We ran r2SCAN on the point defect Al_Ti^{0} (6-fold site) in Ti3Ta2Al2C3 (R-3m) (40 atoms/cell) and found that its mean outward displacement of first-shell atoms from the defect site is 0.004 Å and its greatest distance moved by any host atom is 0.021 Å.
When the point defect Si_Sn^{0} (site 1 of 7) in ordered Sn0.4375Si0.0625Ge0.5 (P1) (32-atom simulation cell, with respect to the elemental phases) is calculated with r2SCAN, the E_f is 0.36 eV.
When Hf6CoP2 (P31m) is calculated with BEEF-vdW, the N(E) within ~0.4 eV of E_F is 0.717 states/eV per atom.
When the point defect Ni_Ir in LaTa2Ir2 (I4/mmm) (5.56% Ni substitution) is calculated with OFR2, the N(E) within ~0.4 eV of E_F is 0.636 states/eV per atom.
When the point defect As_Te (site 2 of 6) in BiSb2GaTe6 (P1) (on 1 of 18 sublattice sites) is calculated with SevenNet-l3i5 (machine-learned potential) (remark: doubtful: it includes the strain energy of another functional's geometry), the substitution energy E_sub is 0.41 eV.
We ran MS-B86bl on a sheet of PdSnS4 (P2/m) (2-layer stack) and found that its ionisation energy is 6.29 eV.
We ran r²SCAN+D3(BJ) on SnGeS2Se2 (P3m1) and found that its theoretical largest E_g near the Fermi energy is 0.323 eV and its theoretical gap between the highest occupied and lowest unoccupied levels is 0.323 eV.
When the point defect N_O in cesium trifluoromethoxide (CsCOF3) (P2_1/c) (on 1 of 4 sublattice sites) is calculated with PBEsol, the total spin moment per cell is 1 μB and the largest single-site spin moment (m_max) is 0.423 μB.